With r2SCAN, we obtain for ordered PbS$_{0.75}$Te$_{0.25}$ (space group Amm2) an a-axis lattice constant of 4.318 Å, a unit-cell parameter b of 12.25 Å and a lattice parameter c of 8.762 Å.

Calculations on ordered In$_{0.25}$Ga$_{0.25}$Al$_{0.5}$P (space group R3m) with r2SCAN yield an a-axis lattice constant of 3.937 Å and a lattice parameter c of 38.71 Å.

With r2SCAN, we obtain for an Au$_{Mg}$ center in InAgMg$_{2}$Se$_{4}$ (space group I$\bar{4}$2m) (Au doping level: 6.25%) an a-axis lattice constant of 6.093 Å, a lattice parameter c of 11.69 Å, an average distance from the dopant site to its 4 nearest neighbors of 2.593 Å and a change in cell volume per atom of -0.094 %.

Calculations on a Ca$_{La}$ center (12-fold site) in BiCu$_{2}$La$_{5}$ (space group I4/mcm) (on 1 of 20 sublattice sites) with r2SCAN yield an a-axis lattice constant of 8.425 Å, a lattice parameter c of 13.53 Å, an average distance from the dopant site to its 12 nearest neighbors of 3.577 Å and a change in cell volume per atom of -0.014 %.

With rVV10, we obtain for Er replacing Sn in 4H-stannic sulfide (space group P6_3mc) (substituted fraction x = 1/8) an a-axis lattice constant of 3.780 Å, a lattice parameter c of 11.43 Å, an average distance from the dopant site to its 6 nearest neighbors of 2.705 Å and a change in cell volume per atom of -0.438 %.

With r2SCAN, we obtain for TaMo2Si6 (space group C222) an a-axis lattice constant of 4.677 Å, a unit-cell parameter b of 8.046 Å and a lattice parameter c of 6.534 Å.

With r2SCAN, we obtain for a Cd$_{Pd}$ center (next to 6 Ag, 4 Pd and 2 Sn) in SnAg$_{2}$Pd$_{3}$ (space group C2/m) (on 1 of 18 sublattice sites) an a-axis lattice constant of 4.225 Å, a unit-cell parameter b of 12.46 Å, a lattice parameter c of 3.801 Å, an average distance from the dopant site to its 12 nearest neighbors of 2.906 Å and a change in cell volume per atom of 0.908 %.

With r2SCAN, we obtain for a Sb$_{Si}$ center in barium thiosilicate (Ba$_{2}$SiS$_{4}$) (space group Ama2) (on 1 of 4 sublattice sites) an a-axis lattice constant of 10.24 Å, a unit-cell parameter b of 10.68 Å, a lattice parameter c of 7.525 Å, an average distance from the dopant site to its 4 nearest neighbors of 2.481 Å and a change in cell volume per atom of 2.613 %.